Simulation summary

Within HISS, a N dopant on an O site in anatase titanium dioxide (net spin 1 μB at charge +2 and 0 μB at charge +1, in a metastable form at charge +1) (remark: one charge is never the lowest (negative U); it has rearranged away from the named sites; a lower electronic state was found; the host also self-traps holes; such values missed their lab check) is found to have a classical (Franck-Condon) emission energy for radiative hole capture at charge +1 of 1.99 eV.
Within HSE06, Au on Ga's site in β-Ga2O3 (C2/m) (on the Ga site with 6 O neighbours at a mean 2.00 Å, net spin 1 μB at charge -1 and 0 μB at charge -2) (remark: it has rearranged away from the named sites; a lower electronic state was found; the host also self-traps holes; such energies were too low in their lab check) is found to have a classical (Franck-Condon) emission energy for radiative hole capture at charge -2 of 1.96 eV.
A Tc dopant on a Si site in beta-silicon nitride (net spin 1 μB at charge 0 and 0 μB at charge -1) was studied in r²SCAN (remark: such energies were too low in their lab check), where its vertical emission energy for recombination of a conduction band electron with the defect in charge state 0 equals 1.73 eV, its optical ionization energy (vertical) for electron detrapping from charge -1 equals 3.00 eV, its classical (Franck-Condon) emission energy for radiative hole capture at charge -1 equals 1.99 eV and its E_abs for hole photoemission to the valence band from q = 0 (vertical) equals 3.26 eV.
Within HISS, a Cu interstitial complexed with a substitutional Zn atom in silicon (net spin 2 μB at charge +1 and 1 μB at charge 0) (remark: the spin is unsure; such values missed their lab check) is found to have a vertical emission energy for recombination of a conduction band electron with the defect in charge state +1 of 1.11 eV, an optical ionization energy (vertical) for electron detrapping from charge 0 of 1.39 eV and an E_abs for hole photoemission to the valence band from q = +1 (vertical) of 0.31 eV.
Within DD-r²SCAN, a N interstitial complexed with a Ti dopant on a Hf site in m-hafnium oxide (net spin 0 μB at charge +1 and 1 μB at charge 0, in a metastable form at charge +1) (remark: a lower electronic state was found; one charge is never the lowest (negative U); such values missed their lab check) is found to have a vertical emission energy for recombination of a conduction band electron with the defect in charge state +1 of 3.21 eV and an optical ionization energy (vertical) for electron detrapping from charge 0 of 5.85 eV.
Within HSE06, a Rh dopant on a Hf site in ordered Hf0.5Zr0.5O2 (Pc, monoclinic) (net spin 1 μB at charge -4 and 0 μB at charge -5, in a metastable form at charge -5) (remark: it has rearranged away from the named sites; one charge is never the lowest (negative U); the host also self-traps holes; such energies were too low in their lab check) is found to have a classical (Franck-Condon) emission energy for radiative hole capture at charge -5 of 3.95 eV.
An Au dopant on a Zr site in baddeleyite (zirconia) (net spin 1 μB at charge +2 and 0 μB at charge +1, in a metastable form at charge +1) was studied in DD-r²SCAN (remark: such values missed their lab check), where its vertical emission energy for recombination of a conduction band electron with the defect in charge state +2 equals 3.99 eV.
Within r²SCAN, an O dopant on a C site in 3C-silicon carbide (F-43m, cubic) (net spin 0 μB at charge +2 and 1 μB at charge +1) (remark: such energies were too low in their lab check) is found to have a vertical emission energy for recombination of a conduction band electron with the defect in charge state +2 of 0.17 eV, an optical ionization energy (vertical) for electron detrapping from charge +1 of 0.39 eV, a classical (Franck-Condon) emission energy for radiative hole capture at charge +1 of 1.33 eV and an E_abs for hole photoemission to the valence band from q = +2 (vertical) of 1.56 eV.
A Nb dopant on a Ga site in gallium arsenide (net spin 1 μB at charge +1 and 2 μB at charge 0) was studied in HSE06 (remark: such energies were too low in their lab check), where its vertical emission energy for recombination of a conduction band electron with the defect in charge state +1 equals 0.98 eV, its optical ionization energy (vertical) for electron detrapping from charge 0 equals 1.19 eV, its classical (Franck-Condon) emission energy for radiative hole capture at charge 0 equals 0.16 eV and its E_abs for hole photoemission to the valence band from q = +1 (vertical) equals 0.37 eV.
Within HISS, interstitial Ga in zinc-blende GaP (F-43m) (net spin 1 μB at charge 0 and 0 μB at charge -1) (remark: one charge is never the lowest (negative U); such values missed their lab check) is found to have a vertical emission energy for recombination of a conduction band electron with the defect in charge state 0 of 0.27 eV, an optical ionization energy (vertical) for electron detrapping from charge -1 of 0.88 eV, a classical (Franck-Condon) emission energy for radiative hole capture at charge -1 of 1.66 eV and an E_abs for hole photoemission to the valence band from q = 0 (vertical) of 2.27 eV.
Within HSE06, a vacancy of Si next to interstitial H in α-quartz SiO2 (P3221) (net spin 1 μB at charge -2 and 0 μB at charge -3, in a metastable form at charge -2) (remark: one charge is never the lowest (negative U); an unsure charge correction; such energies were too low in their lab check) is found to have a vertical emission energy for recombination of a conduction band electron with the defect in charge state -2 of 2.22 eV, an optical ionization energy (vertical) for electron detrapping from charge -3 of 4.83 eV, a classical (Franck-Condon) emission energy for radiative hole capture at charge -3 of 2.99 eV and an E_abs for hole photoemission to the valence band from q = -2 (vertical) of 5.61 eV.
A S dopant on a N site complexed with a F dopant on a N site in gallium nitride (net spin 1 μB at charge +2 and 0 μB at charge +1) was studied in HSE06 (remark: one charge is never the lowest (negative U); the pair isn't bound at some charges; such energies were too low in their lab check), where its vertical emission energy for recombination of a conduction band electron with the defect in charge state +2 equals 0.56 eV, its optical ionization energy (vertical) for electron detrapping from charge +1 equals 2.67 eV, its classical (Franck-Condon) emission energy for radiative hole capture at charge +1 equals 0.55 eV and its E_abs for hole photoemission to the valence band from q = +2 (vertical) equals 2.65 eV.